Q: What does r²SCAN give for triclinic CsRbLi2SiO4 [#2]?
A: The CBM effective mass is 0.47 m_e.

Q: What does r²SCAN give for triclinic Be2Ge2PSbAs2 [#1] (P1-type order, 58% pairs of dissimilar atoms)?
A: The mean atomic volume is 20.5 Å³ per atom.

Q: What does MACE-MPA-0 (machine-learned potential) give for GeSi7 [Cm]?
A: The mean atomic volume is 20.8 Å³ per atom.

Task: estimate the TASK result for trigonal SrSbAsO6 [#162].
Answer: CBM effective mass 0.71 m_e

Q: What does PBEsol+SOC give for trigonal Ce2AgAuGe2 [#156]?
A: The theoretical band-gap energy is 0.00 eV.

Q: What does GGA-PBEsol give for monoclinic CdMnSe2 [#8]?
A: The maximum local spin moment is 4.039 Bohr magnetons.

Q: What does r²SCAN give for trigonal ZnIrBr6 [#147]?
A: The enthalpy of formation is -0.62 eV per atom.

Task: estimate the r2SCANh result for tetragonal CaZrN2 [#129].
Answer: theoretical minimum vertical band gap 2.608 eV and median optical transition energy 6.778 eV